Simulation summary

| crystal | case | theory | remark | result |
|---|---|---|---|---|
| Ru(0001)-(1×1)-H with H in fcc sites | MoOCl4 adsorbed, 1.01 nm² cell, gas at 10 Pa | transition-state theory on rev-vdW-DF2//r2SCAN+rVV10 | not checked against measurements; another reaction may be faster; crowded by its periodic images; the adsorbed molecule is an ion | log10 of the equilibrium site occupancy (fraction of sites) by the intact molecule at 250 °C, neglecting reactions -5.6 |
| OH-terminated a-TiO2 (4.1 groups/nm²) following O–H* + Mo[NC(CH3)3]2[N(CH3)2]2(g) → O–Mo[NC(CH3)3]2[N(CH3)2]* + HN(CH3)2(g) | reaction Mo(NtBu)2(NMe2)* + H2 → MoH(NtBu)2* + HNMe2 (with further changes of bonds), 1.46 nm² cell | HSE06-D3(BJ)//r2SCAN+rVV10 | not checked against measurements; one patch of a glass that a learned potential made; other bonds change too; the precursor's own reaction is doubtful | Ea from the adsorbed state 0.31 eV; ETS relative to the separated reactants 0.15 eV; energy change of reaction from isolated reactants to adsorbed products -1.07 eV; reaction energy from the separated reactants to the separated products -0.02 eV; desorption energy of the gaseous by-product 1.06 eV |
| amorphous Al2O3 with 7.2 OH per nm², carrying the product of O-H* + MoCp2H2 → O-MoH2(C5H5)* + CpH | reaction MoH2(C5H5)* + H2 → MoH3* + CpH, 1.11 nm² cell | r2SCAN+rVV10 | one patch of a glass that a learned potential made; the slab has a lower form | QTAIM charge of the reacting Mo atom at the transition state 1.79 e |
| p(2×2) asymmetric-dimer structure of clean Si0.5Ge0.5(100) | reaction Si3H8 → SiH(SiH3)2* + H*, 1.22 nm² cell | optB88-vdW//r2SCAN+rVV10 | not checked against measurements; one random arrangement of the alloy | energy change of reaction from isolated reactants to adsorbed products -2.20 eV |
| bare NiAl(110) surface | reaction Hf(MeCp)2Me(OMe) → C14H19HfO* + H* (by C-H scission; Hf(MeCp)2Me(OMe) = methoxo(methyl)bis(methylcyclopentadienyl)hafnium), 0.92 nm² cell | r2SCAN+rVV10 | - | dTS(C–H) of the bond cleaved in the reaction 1.50 Å; lower bound for the imaginary normal-mode frequency of the first-order saddle point 988 1/cm; ΔZPE‡ relative to the separated reactants -0.13 eV |
| bare Rh(111) slab | reaction [C4H9S]* + MoO2Cl2 → Cl* + [C4H9S]MoO2Cl at a full inhibitor layer of butanethiol (bound by BuSH → C4H9S* + ½ H2; 7.0 per nm²), less one molecule per cell,, 0.99 nm² cell | rev-vdW-DF2//r2SCAN+rVV10 | not checked against measurements; its electronic state is in doubt; r2SCAN+rVV10's magnetism here may be an artefact; the reference layer relaxed to a lower form | energy change of reaction from isolated reactants to adsorbed products 1.19 eV |
| amorphous InGaZnO4 with 6.9 OH per nm² | reaction O-H* + RuCp2 → O-Ru(C5H5)* + CpH (RuCp2 = bis(cyclopentadienyl)ruthenium), 1.16 nm² cell | r2SCAN+rVV10 | one patch of a glass that a learned potential made; the slab has a lower form | QTAIM charge of the reacting H atom at the transition state 0.22 e; QTAIM charge of the reacting Ru atom at the transition state 0.79 e |
| bare TiN(100) surface | reaction [C4H9S]* + CCTBA → [C4H9S]Co2(CO)5(C6H10)* + CO (CCTBA = dicobalt hexacarbonyl tert-butylacetylene) at a full inhibitor layer of butanethiol (bound by BuSH → C4H9S* + ½ H2; 5.6 per nm²), less one molecule per cell,, 1.78 nm² cell, gas at 10 Pa | transition-state theory on rev-vdW-DF2//r2SCAN+rVV10 | not checked against measurements; a structure isn't fully relaxed; from a constrained structure, not a true saddle; its electronic state is in doubt; the reference layer relaxed to a lower form; with estimated vibrations | Arrhenius activation energy of the reaction from the adsorbed state at 250 °C 4.72 eV; log10(k/s⁻¹) from the adsorbed state at 250 °C -32.5 |
| bare W(110) slab | reaction Ru(tmm)(CO)3 → Ru(tmm)(CO)2* + CO* (Ru(tmm)(CO)3 = tricarbonyl(trimethylenemethane)ruthenium) at a full inhibitor layer of butanal (bound by butanal → C4H7O* + ½ H2; 4.0 per nm²), less one molecule per cell,, 1.48 nm² cell, gas at 10 Pa | transition-state theory on optB88-vdW//r2SCAN+rVV10 | not checked against measurements; from a constrained structure, not a true saddle; the inhibitors move aside, over an unknown barrier; the rate leaves out the wait in a deeper state, so may be far too fast; the top may be a constrained point on the way into the layer; the top may be too high; with estimated vibrations | log10 of the site-normalized net reaction rate in s⁻¹ at 150 °C, with competing channels neglected -7.0; log10 of the site-normalized net reaction rate in s⁻¹ at 250 °C, with competing channels neglected -6.2; log10 of the site-normalized net reaction rate in s⁻¹ at 350 °C, with competing channels neglected -5.7 |
| rutile SnO2(110) with 4.7 nm⁻² terminal OH and 4.7 nm⁻² bridging OH | reaction O-H* + Hf(NMe2)4 → O-Hf(NMe2)3* + HNMe2 (Hf(NMe2)4 = tetrakis(dimethylamido)hafnium) at a full inhibitor layer of (dimethylamino)trimethylsilane (bound by SiMe3(NMe2) + H* → SiC3H9* + C2H7N; 2.3 per nm²), 1.29 nm² cell, gas at 10 Pa | transition-state theory on rev-vdW-DF2//r2SCAN+rVV10 | not checked against measurements; a product has no bond to the surface, and might desorb; a surface atom is drawn up, over an unknown barrier; from a constrained structure, not a true saddle; may be too low, as electrons probably enter the slab's coarsely sampled conduction band; sensitive to the slab's thickness; with estimated vibrations | log10 of the site-normalized net reaction rate in s⁻¹ at 250 °C, with competing channels neglected -26.0; log10 of the site-normalized net reaction rate in s⁻¹ at 350 °C, with competing channels neglected -22.7 |
| methylated amorphous SiO2 (a model of SiOCH), with 2.8 Si-CH3 and 1.4 OH per nm² | reaction O-H* + Ru(tmm)(CO)3 → O-Ru(CO)3(tmm·H)* (Ru(tmm)(CO)3 = tricarbonyl(trimethylenemethane)ruthenium) at a full inhibitor layer of (tert-butyl)(dimethylamino)dimethylsilane (bound by SiMe2(tBu)(NMe2) + H* → SiC6H15* + C2H7N; 0.7 per nm²), 1.45 nm² cell | HSE06-D3(BJ)//r2SCAN+rVV10 | not checked against measurements; one patch of a glass that a learned potential made; the slab may have a lower form | ETS relative to the separated reactants 1.25 eV; Ea from the adsorbed state 1.89 eV; increase in TS energy caused by the inhibitor, relative to the uninhibited surface, each at its best site 0.81 eV; energy change of reaction from isolated reactants to adsorbed products 0.30 eV |
| a-MoO3 with 4.1 OH/nm² (Mo native oxide model) | reaction Ru(tmm)(CO)3 → Ru(tmm)(CO)2* + CO (Ru(tmm)(CO)3 = tricarbonyl(trimethylenemethane)ruthenium) at a full inhibitor layer of pyridine (bound by pyridine → C5H4N* + H*; 2.0 per nm²), 1.46 nm² cell | optB88-vdW//r2SCAN+rVV10 | not checked against measurements; a structure isn't fully relaxed; its electronic state is in doubt; one patch of a glass that a learned potential made | Ea from the adsorbed state 1.62 eV |
| wurtzite CoO(0001) with 5.7 bridging OH per nm² (a model of native cobalt oxide) | (1,3-cyclohexadiene)(p-cymene)ruthenium adsorbed, 1.40 nm² cell | transition-state theory on r2SCAN+rVV10 | not checked against measurements | Arrhenius activation energy of molecular desorption at 250 °C 1.16 eV; log10(A_des / s⁻¹) for molecular desorption at 250 °C 18.7; log10 of the molecular desorption rate constant in s⁻¹ at 150 °C 4.8; log10 of the molecular desorption rate constant in s⁻¹ at 250 °C 7.5; log10 of the molecular desorption rate constant in s⁻¹ at 350 °C 9.3; log10 of the molecular desorption rate constant in s⁻¹ at 450 °C 10.6 |
| amorphous HfO2 with 6.7 OH per 100 Å² of surface | Hf(NO3)4 adsorbed on a full inhibitor layer of acetic acid (bound by AcOH + OH* → C2H3O2* + H2O; 6.7 per nm²), less one molecule per cell,, 1.19 nm² cell | transition-state theory on ωB97M-V//r2SCAN+rVV10 | not checked against measurements; one patch of a glass that a learned potential made; with estimated vibrations | Arrhenius activation energy of molecular desorption at 250 °C 1.62 eV; log10 of the molecular desorption rate constant in s⁻¹ at 150 °C 1.4; log10 of the molecular desorption rate constant in s⁻¹ at 250 °C 5.1; log10 of the molecular desorption rate constant in s⁻¹ at 350 °C 7.6 |
| amorphous Si2N2O with 1.7 NH2, 3.4 OH and 3.4 NH per nm² | tricarbonyl(2,3-dimethylbutadiene)ruthenium adsorbed, 1.18 nm² cell | transition-state theory on ωB97M-V//r2SCAN+rVV10 | not checked against measurements; one patch of a glass that a learned potential made; the slab has a lower form | Arrhenius activation energy of molecular desorption at 250 °C 0.78 eV; log10 of the molecular desorption rate constant in s⁻¹ at 150 °C 9.4; log10 of the molecular desorption rate constant in s⁻¹ at 250 °C 11.2; log10 of the molecular desorption rate constant in s⁻¹ at 350 °C 12.3 |
| W-terminated WC(0001), bare | reaction [C6H5N]H* + Hf(NMe2)4 → [C6H5N]Hf(NMe2)3* + HNMe2 (Hf(NMe2)4 = tetrakis(dimethylamido)hafnium) at a full inhibitor layer of aniline (bound by aniline → C6H6N* + ½ H2; 3.4 per nm²), 0.88 nm² cell, gas at 10 Pa | transition-state theory on optB88-vdW//r2SCAN+rVV10 | not checked against measurements; crowded by its periodic images; the layer has a lower form; with estimated vibrations | Arrhenius activation energy of the reaction from the adsorbed state at 250 °C 0.17 eV; log10(k/s⁻¹) from the adsorbed state at 250 °C 6.7 |
| bare Cu(111) | reaction HfCp2Me2 → HfC11H13* + CH3* (HfCp2Me2 = bis(cyclopentadienyl)dimethylhafnium) at a full inhibitor layer of acetic acid (bound by AcOH → C2H3O2* + ½ H2; 6.7 per nm²), less one molecule per cell,, 1.48 nm² cell | r2SCAN+rVV10 | an unconfirmed saddle; the inhibitors move aside, over an unknown barrier | QTAIM charge of the reacting Hf atom at the transition state 2.18 e; QTAIM charge of the reacting C atom at the transition state -0.47 e |
| bare Co(0001) slab | bis(cyclopentadienyl)cobalt adsorbed on a full inhibitor layer of butanethiol (bound by BuSH → C4H9S* + ½ H2; 6.1 per nm²), 1.47 nm² cell, gas at 10 Pa | transition-state theory on optB88-vdW//r2SCAN+rVV10 | not checked against measurements; its electronic state is in doubt; with estimated vibrations | log10 of the equilibrium site occupancy (fraction of sites) by the intact molecule at 250 °C, neglecting reactions -8.7 |
| m-ZrO2(-111) hydroxylated with 4.5 bridging OH nm⁻² | reaction O-H* + Ru(cymene)(chd) → O-Ru(cymene)(chd·H)* (Ru(cymene)(chd) = (1,3-cyclohexadiene)(p-cymene)ruthenium), 1.33 nm² cell, gas at 10 Pa | transition-state theory on rev-vdW-DF2//r2SCAN+rVV10 | this method missed its lab check on sticking probabilities; a lower path may exist; the product can fall back, so it assumes a further step that takes 1 s; the saddle may be that of another motion; with estimated vibrations | log10 of the site-normalized net reaction rate in s⁻¹ at 150 °C, with competing channels neglected -16.7; log10 of the site-normalized net reaction rate in s⁻¹ at 250 °C, with competing channels neglected -16.5; log10 of the site-normalized net reaction rate in s⁻¹ at 350 °C, with competing channels neglected -16.3; log10 of the site-normalized net reaction rate in s⁻¹ at 450 °C, with competing channels neglected -16.1 |
| Si(100)-(2×1), with one OH and one H on each dimer, and every OH on the same side of the row | reaction O-H* + Hf(MeCp)2Me(OMe) → O-Hf(MeCp)2Me* + MeOH (Hf(MeCp)2Me(OMe) = methoxo(methyl)bis(methylcyclopentadienyl)hafnium), 1.18 nm² cell, gas at 10 Pa | transition-state theory on r2SCAN+rVV10 | not checked against measurements | Arrhenius activation energy for desorption of the gaseous product at 250 °C 0.62 eV; log10 of the pre-exponential factor for product desorption in s⁻¹ at 250 °C 17.2; log10 of the desorption rate constant of the gaseous product in s⁻¹ at 250 °C 11.2 |
| adsorbate-free TiN(100) paired with non-crystalline SiO2 bearing 4.1 OH per square nanometre | initial uptake of dicarbonyl(cyclopentadienyl)(ethyl)ruthenium with no inhibitor, precursor at 10 Pa | transition-state theory on optB88-vdW//r2SCAN+rVV10 (no better than guessing on published processes) | r2SCAN+rVV10 missed its lab check on sticking probabilities; first steps on ideal surfaces, not a film's selectivity; one patch of a glass that a learned potential made; the slab has a lower form; this approach missed its lab check on selectivity; uptake on SiO2 is rough; uptake on TiN(100) may be too high | orders of magnitude in uptake-rate ratio, TiN(100) over SiO2, at 250 °C 1.8; orders of magnitude in uptake-rate ratio, TiN(100) over SiO2, at 350 °C 1.5 |
| SiC (4H polytype, (0001) surface, one OH bound to each top Si) | reaction O-H* + Hf(MeCp)2Me(OMe) → O-Hf(MeCp)2Me* + MeOH (Hf(MeCp)2Me(OMe) = methoxo(methyl)bis(methylcyclopentadienyl)hafnium), 0.98 nm² cell | optB88-vdW//r2SCAN+rVV10 | r2SCAN+rVV10 missed its lab check on barriers; on the hexagonally stacked one of this polytype's two terraces | Ea from the adsorbed state 1.61 eV; ETS relative to the separated reactants 0.58 eV |
| bare TiC(100) surface | reaction RuCp2 → C10H9Ru* + H* (by C-H scission; RuCp2 = bis(cyclopentadienyl)ruthenium), 1.21 nm² cell, gas at 10 Pa | transition-state theory on rev-vdW-DF2//r2SCAN+rVV10 | this method missed its lab check on sticking probabilities; the product can fall back, so it assumes a further step that takes 1 s | log10 of the site-normalized net reaction rate in s⁻¹ at 150 °C, with competing channels neglected -3.6; log10 of the site-normalized net reaction rate in s⁻¹ at 250 °C, with competing channels neglected -2.9; log10 of the site-normalized net reaction rate in s⁻¹ at 350 °C, with competing channels neglected -3.1; log10 of the site-normalized net reaction rate in s⁻¹ at 450 °C, with competing channels neglected -4.4 |
| bare Mo(110) | reaction AlCl3 → AlCl2* + Cl* at a full inhibitor layer of butanethiol (bound by BuSH → C4H9S* + ½ H2; 5.9 per nm²), 1.54 nm² cell, gas at 10 Pa | transition-state theory on rev-vdW-DF2//r2SCAN+rVV10 | not checked against measurements; from a constrained structure, not a true saddle; other bonds change too; the inhibitors move aside, over an unknown barrier; the top may be a constrained point on the way into the layer; with estimated vibrations | log10 of the site-normalized net reaction rate in s⁻¹ at 150 °C, with competing channels neglected -28.1; log10 of the site-normalized net reaction rate in s⁻¹ at 250 °C, with competing channels neglected -22.6; log10 of the site-normalized net reaction rate in s⁻¹ at 350 °C, with competing channels neglected -18.9 |